Calculated properties

Na2LiCuMg2Te4 (space group C2/m)
functional: DFT-HSE06
calculated E_g: 2.74 eV

Zr4Pb3C2 (space group P3m1)
functional: DFT-r2SCAN
net magnetization: 0.00 Bohr magnetons per atom

Sr16Ti7IrO31F (space group P4mm)
functional: r2SCANh
volume: 13.6 Å3/atom

stannite Cu2HgSiTe4 (102) surface
functional: r2SCAN+rVV10
surface energy σ: 0.48 J/m2